Calculated properties

crystal  symmetry  system  method  remark  result
tetragonal ZrIr2In7  I4/mmm  -  RPBE  -  adsorption energy of CH3 by RPBE 0.36 eV
rhombohedral ScHfNb2C4  R-3m  -  r2SCAN meta-GGA  -  density 8.05 g/cm³; energy above competing phases -1 meV/atom; cohesive energy 7.54 eV/atom; states at Fermi level 0.22 per eV per atom
orthorhombic SrSc2Pt3  Pnma  -  r2SCAN meta-GGA  -  volume 20.7 Å³/atom
tetragonal Ta4W5  I4/mmm  (1 1 0) slab  r2SCAN meta-GGA  -  work function 4.82 eV
tetragonal ThPtSi  I4_1md  -  r2SCAN meta-GGA  -  energy of formation -1.26 eV/atom
rhombohedral Sb4Te3  R-3m  -  HSE06 hybrid DFT  -  computed band gap 0.00 eV
ZrMnAl  Amm2  -  r2SCAN meta-GGA  the magnetic order is undecided  largest atomic moment 3.46 μB; magnetisation 0.26 T; size of the spin polarisation at Fermi level 1 %; lead of parallel spins over the best other order -11 meV per magnetic atom
cubic Ca2CuAl  Fm-3m  -  r²SCAN+rVV10  -  energy of formation -0.04 eV/atom
Heusler LiPd2Ge  Fm-3m  (3 3 1) slab  r2SCAN meta-GGA  -  work function 3.87 eV
triclinic Sc7TaW12O48  P1  -  HSEsol  -  volume 18.2 Å³/atom
triclinic Hf15ReO32  P1  -  r2SCAN meta-GGA  the magnetic order is undecided  largest atomic moment 0.49 μB; magnetisation 0.02 T; lead of parallel spins over the best other order 0.0 meV per magnetic atom
cubic BaSrMgWO6  F-43m  -  r2SCAN meta-GGA  -  energy of formation -3.00 eV/atom